First-principles data

formula; system; theory; remark; PL band width W(0 K) for hole capture by the 0 state [eV]
ferroelectric orthorhombic HfO2; substitutional tantalum impurity at the hafnium site, total spin moment of 0 μB in the +1 charge state and 1 μB in the 0 charge state; r2SCAN; such values missed their lab check; 0.52